According to PBEsol0, ordered Al0.5In0.5N in P-4m2 (remark: doubtful: it includes the strain energy of another functional's geometry) has an AlN–InN mixing energy (F-43m endmembers as reference) of 56.53 meV atom⁻¹.